Calculated properties

* cubic BN (F-43m) with O on 3.12% of the N sites (2.7×10²¹ cm⁻³), periodic array of neutral dopants, at the undoped r2SCAN lattice, no spin-orbit coupling: DFT (r2SCAN) (remark: the same calculation in HSE06 missed its lab check) computed ΔEg on doping (host-like band edges) -0.013 eV
* amorphous In-Ga-Zn-O (In:Ga:Zn = 3:1:1), In atom (neighbours O at 2.13, 2.13, 2.16, 2.20 and 2.31 Å; H at 2.02 Å; nearest metal Ga at 3.02 Å; 2.02 Å from the defect) at an O vacancy holding one H (charge -1; as H on metal; the missing O was bonded to 4 In; nearest metals In at 2.2 Å, In at 2.3 Å, In at 2.5 Å, In at 2.6 Å and Ga at 3.5 Å): LAK ΔSCF on r2SCAN geometries (remark: not checked against measurements; a learned potential made the glass; it may ionize in a larger cell; metals trap two of the electrons, and in HSE06 such forms are almost never as stable as charge +1; without the cell's charged background, about 0.2 eV higher per unit of positive charge) In 3d core-level shift (CLS) from the mean In binding energy in the pristine film 0.32 eV
* AlP (F-43m) with Te on 1.56% of the P sites (3.8×10²⁰ cm⁻³), periodic array of neutral dopants, at the undoped r2SCAN lattice, no spin-orbit coupling: HSE06 on r2SCAN geometries (remark: not checked against measurements) ΔEV on doping (host-core aligned) -0.018 eV, spectral weight retained by the valence band edge 99 %, Te share of the VB edge 1.5 %, dopant-induced CB edge shift (host-core reference) -0.052 eV, spectral weight retained by the conduction band edge 99 %, tellurium character of the conduction band edge 1.4 %
* α-SiO₂(0001) (quartz) with 9.7 geminal Si–OH groups per nm², Cl atom (in Cl5Si2; bonded to Si; one of 5 alike) of the adsorbed product of the step O-H* + Si2Cl6 → O-Si(SiCl3)Cl2* + HCl (SiCl3 = trichlorosilyl), surface coverage 0.70 nm⁻²: PBEsol ΔSCF on r2SCAN+rVV10 geometries (remark: its lab check passed, but had no case like this; the product may have lower forms) Cl 2p3/2 binding energy (referenced to the vacuum level of the adsorbate-free surface, calibrated to one measured line) 205.89 eV
* Cu(111) surface, no adsorbates or surface termination groups, reaction SiH2* → SiH* + H* (further dissociation; following SiH4 → SiH3* + H* and then SiH3* → SiH2* + H*; the grafted Si is bonded to three Cu of the surface), A = 0.88 nm² per surface cell: transition-state theory on RPBE//r2SCAN+rVV10 (remark: not checked against measurements) log₁₀ of the first-order rate constant for barrier crossing at 100 °C, in s⁻¹ 10.4, log₁₀ of the first-order rate constant for barrier crossing at 200 °C, in s⁻¹ 11.0, log₁₀ of the first-order rate constant for barrier crossing at 300 °C, in s⁻¹ 11.3, log₁₀ of the first-order rate constant for barrier crossing at 400 °C, in s⁻¹ 11.6
* HfSiO₄ (I4₁/amd), complex of a phosphorus atom occupying a silicon lattice site and a phosphorus atom occupying a silicon lattice site, ground-state configuration in each charge state: hybrid DFT (HSE06) (remark: not checked against measurements) lowest principal elastic dipole moment at charge 0 (positive sign: defect expands the lattice) 3.0 eV, median of the three elastic dipole tensor eigenvalues for the defect with charge 0 (positive when the crystal tends to expand) 3.3 eV, largest principal value of the elastic dipole tensor in charge state 0 (positive for lattice expansion) 7.3 eV
* W₂C (P3̄1m), vacancy-mediated lithium diffusion, substituting for W, as a complex with a vacant W site: PBEsol on r2SCAN geometries (remark: not checked against measurements) solute–vacancy binding energy (positive = attractive) 0.18 eV
* gas-phase silylation Rh(acac)(cod) + SiH₂Cl₂ → Rh(SiHCl₂)(cod) + Hacac, Hacac: acetylacetone (enol), acac: acetylacetonate, cod: 1,5-cyclooctadiene: ωB97X-D3(BJ) (remark: an atom bridges the metal and another atom in the product) length of the new rhodium–silicon bond in the first reaction product 2.24 Å, Mayer bond order of the first product's new rhodium–silicon bond 0.90, Hirshfeld stockholder charge on the first product's rhodium atom 0.14 e
* amorphous In-Ga-Zn-O (In:Ga:Zn = 2:1:3), Zn atom (bonded to 4 O; 2.85 Å from the defect) at an O vacancy holding two H (charge 0; as two H on metals; the missing O was bonded to 4 In; nearest metals In at 2.2 Å, In at 2.3 Å, In at 2.4 Å, In at 2.8 Å and Zn at 3.0 Å): HSE06 on r2SCAN geometries (remark: such values missed their lab check; a learned potential made the glass) ⁶⁷Zn C_Q 12.9 MHz
* adsorbed Bi cluster of size n = 6 on an isolated MoS₂ monolayer with a 1/16 fraction of S vacancies in its top S plane, prior to any reaction with the substrate: r2SCAN+rVV10 (remark: this method missed its lab check; only one of the forms has an atom in the vacancy; the flat form isn't level) E_upright/heaped − E_flat -3.27 eV
* substitutional Zr at the Si site 0.4 Å below the Sc-terminated ScSi(010) surface, in the c < a < b setting: rev-vdW-DF2 (remark: this method missed its lab check on pure metals; not fully relaxed; reference state: run without spin, though it may be magnetic) ΔE_seg (this site minus the equivalent site at 5.4 Å depth) -0.73 eV
* 0.25 ML O(fcc)/Ir(111)-(2×2), surface Ir atom (bonded to O and 9 Ir, and to Cr of the adsorbate; 1.2 Å below the adsorbate-free surface's top heavy atom; one of 2 alike) beside reacted Cr(CO)6 (split into C4CrO4 (on Ir), CO2 (with O from the slab, with no bond to the surface) and CO (on Ir)), surface coverage 0.98 nm⁻²: PBEsol ΔSCF on r2SCAN+rVV10 geometries (remark: its lab check passed, but had no case like this; other products may be lower) BE(Ir 4f7/2) relative to the Fermi edge with single-line experimental calibration 60.60 eV, Ir 4f7/2 binding energy shift relative to the substrate peak -0.21 eV
* clean (1̄11) face of ZrO₂ in the monoclinic phase, surface O atom (bonded to H and 2 Zr; 0.1 Å above the adsorbate-free surface's top heavy atom) beside reacted EtCOOH (split into C3H5O2 (on Zr) and H (on O)), surface coverage 0.75 nm⁻²: r2SCAN ΔSCF on r2SCAN+rVV10 geometries (remark: its lab check passed, but had no case like this; other products may be lower) O 1s binding energy (referenced to the vacuum level of the adsorbate-free surface, calibrated to one measured line) 536.87 eV, O 1s binding energy shift relative to the substrate peak 1.73 eV, initial-state part of BE(O 1s) − BE(substrate O 1s) 0.46 eV, relaxation contribution to the O 1s chemical shift with respect to the substrate peak 1.27 eV
* a shorted capacitor of polar (Pca21) ZrO2 (111) between Ru(0001) electrodes, 6 cation planes thick, hcp Ru strained to fit the film, abrupt single-domain model, polarization counted from cubic fluorite, with 1/2 O removed and 1/2 N added for each outermost cation at its top interface, at the bottom electrode: LDA on r2SCAN+rVV10 geometries (remark: the same calculation in r2SCAN+rVV10 missed its lab check; includes any change in the interface's bonding) n-type SBH difference between polarization states (away from minus toward the electrode) -0.24 eV
* (0001) surface of β-Si₃N₄ bearing 6.0 NH₂ and 6.0 NH per square nanometer, band of the scissor of NH2 bonded to Hf (2 modes per cell) at the reacting site after the step N-Hf(NH2)(NMe2)2* + NH3 → N-Hf(NH2)2(NMe2)* + HNMe2 (earlier: Hf(NMe2)4 binds at N-H and loses NMe2 as HNMe2, then NH3 replaces the grafted group's NMe2 with NH2, releasing HNMe2), in-plane cell area of 1.5 nm²: r2SCAN+rVV10 (remark: such values missed their lab check in r2SCAN+rVV10; the product may have lower forms) intensity-weighted harmonic frequency ΣI_iω_i/ΣI_i 1539 cm⁻¹, harmonic wavenumber after deuteration (H → D) 1143 cm⁻¹
* an extra Mg atom in hydrogenated amorphous carbon (a-C:H) with 36% H, charge +2, Fermi level at mid-gap, mean over cells' lowest sites: DFT (r2SCAN) (remark: not checked against measurements; the glass is a bond-switching model; charge or spin leaves the guest in some cells) incorporation energy with respect to bulk Mg 3.25 eV, solution energy relative to a free Mg atom 1.54 eV
* indium zinc oxide (amorphous, 2 In per 1 Zn), Zn atom (bonded to 4 O at 1.91 to 2.05 Å), sample 7, generated by quenching, no defect introduced: LAK on r2SCAN geometries (remark: such values missed their lab check; a learned potential made the glass) ⁶⁷Zn C_Q -13.8 MHz
* the aqueous cleavage of the Si-O bond of Si(OSiH3)F2-OSiH3 (a cluster model of SiO2) by F⁻, 4 further explicit waters, etchant at 1 mol/L, associative path: ωB97M-V/SMD//B3LYP-D4 (remark: this method missed its lab check; in ωB97M-V/SMD it lies below a neighboring minimum, so is no barrier from that side) free energy of the Si–O bond-breaking transition state TS4 relative to the isolated reactants at 25 °C 22.0 kJ/mol
* CH₃Cl* → CH₃* + Cl* on the Al-terminated D0₂₃ ZrAl₃(110) surface: optB88-vdW//rev-vdW-DF2 (remark: the same calculation in rev-vdW-DF2 missed its lab check) Ea from the adsorbed reactant 0.35 eV, saddle-point energy with respect to the gaseous reactant -0.05 eV
* hydroxylated (0001) surface of α-Al₂O₃ with a bridging OH density of 15.3 nm⁻², reaction O-AlMeCl* + O3 → O-AlCl(OOOMe)* (oxidant's insertion; following O-H* + AlMe2Cl → O-AlMeCl* + CH4; the grafted Al is bonded to one O and two OH of the surface), A = 1.37 nm² per surface cell: r2SCAN+rVV10 (remark: its electronic state is in doubt; the saddle covers only a later part of the step) ZPVE correction to the barrier height, referenced to the path's starting point 0.02 eV
* GaAs (F4̄3m), periodically ordered alloy containing 1 Si_Ga per 8 Ga lattice sites, neutral Ga₇SiAs₈ supercell, space group F4̄3m, (111)[112̄] shear, all other stress components relaxed: DFT (r2SCAN) strain energy at 1.4% shear strain 0.3 meV per atom, strain energy at 3.5% shear strain 1.6 meV per atom, strain energy at 7% shear strain 5.9 meV per atom, strain energy at 10.5% shear strain 13.2 meV per atom, strain energy at 14% shear strain 23.9 meV per atom, strain energy at 17.5% shear strain 38.2 meV per atom
* indium gallium oxide (amorphous, 2 In per 1 Ga), 24 Ga atoms, sample 3, generated by quenching, no defect introduced: DFT (r2SCAN) (remark: not checked against measurements; a learned potential made the glass) one-sigma scatter of initial-state 1s BE shifts among Ga atoms 0.30 eV, minimum initial-state ΔBE(Ga 1s) referenced to the average BE -0.70 eV, largest upward shift of the Ga 1s core-level binding energy from its site-averaged value (initial-state model) 0.50 eV
* Ga₂O₃ in the amorphous state, O atom (bonded to 3 Ga at 1.82 to 2.11 Å), sample 5, generated by quenching, no defect introduced: r2SCAN with semicore states (remark: such values missed their lab check; a learned potential made the glass) nuclear quadrupole coupling constant C_Q of ¹⁷O 4.80 MHz
* the gas-phase dissociative electron attachment e⁻ + BCl2(NHtBu) → BCl(NHtBu) + Cl⁻: CCSD(T)//ωB97X-D3(BJ) (remark: not checked against measurements) thermochemical threshold Eth(0 K) 1.56 eV